{"formula": "RbZn2VMoO8", "sg": "C2/c", "xc": "HSE06 hybrid DFT", "calculated band gap [eV]": 4.20}
{"formula": "tetragonal CsZr2AlSiTe2", "sg": "I-4m2", "xc": "r²SCAN+rVV10", "calculated band gap [eV]": 0.00}
{"formula": "monoclinic ordered ZrGe0.125Si0.875", "sg": "P21/m", "xc": "r2SCAN meta-GGA", "calculated band gap [eV]": 0.00}
{"formula": "trigonal Rb2Mg3Mo6O16", "sg": "P-3m1", "xc": "HSE06 hybrid DFT", "calculated band gap [eV]": 1.65}